| formula | symmetry | system | theory | remark | average DOS within approximately ±0.2 eV of the Fermi level [states/eV per atom] | degree of spin polarisation around EF [%] |
|---|---|---|---|---|---|---|
| Fe3Sn | P63/mmc | (0001) surface plane, 6.4 Å film | PBEsol | doubtful | 0.624 | -17.10 |